{"compound": "tetragonal AlZnIr2", "space_group": "P4/mmm", "method": "r²SCAN", "formation energy [eV per atom]": -0.68}
{"compound": "monoclinic GaCaSiN3", "space_group": "Cc", "method": "HSE06", "formation energy [eV per atom]": -1.06}
{"compound": "tetragonal Zn2Pt", "space_group": "P4/mmm", "method": "r²SCAN", "formation energy [eV per atom]": -0.50}
{"compound": "SnMoO4", "space_group": "P213", "method": "r²SCAN+rVV10", "formation energy [eV per atom]": -1.92}
{"compound": "triclinic Sn4Hg6Na3F23", "space_group": "P1", "method": "r²SCAN", "formation energy [eV per atom]": -2.32}
{"compound": "monoclinic AgSbP2Se6", "space_group": "P21", "method": "r²SCAN", "formation energy [eV per atom]": -0.17}
{"compound": "tetragonal Al5CrMoLi", "space_group": "P4/mmm", "method": "PBEsol", "formation energy [eV per atom]": -0.15}
{"compound": "K2UZrO6", "space_group": "Fm-3m", "method": "PBEsol", "formation energy [eV per atom]": -2.92}
{"compound": "rhombohedral Pd5Tl2Se6", "space_group": "R-3m", "method": "PBEsol", "formation energy [eV per atom]": -0.35}
{"compound": "trigonal YLiSe2", "space_group": "P3m1", "method": "r²SCAN+rVV10", "formation energy [eV per atom]": -1.93}
{"compound": "cubic CaO2", "space_group": "Pa-3", "lab value": "CaO2 (C11, I4/mmm): formation enthalpy -652.7 kJ/mol (298.15 K)", "method": "r²SCAN+rVV10", "formation energy [eV per atom]": -2.15}
{"compound": "monoclinic ZrCBr", "space_group": "C2/m", "method": "r²SCAN+rVV10", "formation energy [eV per atom]": -1.09}
{"compound": "monoclinic Li3NaCsCl5", "space_group": "Pm", "method": "r²SCAN", "formation energy [eV per atom]": -2.09}
{"compound": "hexagonal AlThSi", "space_group": "P-6m2", "method": "PBEsol", "formation energy [eV per atom]": -0.56}
{"compound": "L-Mg2NF", "method": "HSE06", "formation energy [eV per atom]": -1.87}
{"compound": "rhombohedral VNbK2O6", "space_group": "R3m", "method": "r²SCAN", "formation energy [eV per atom]": -2.59}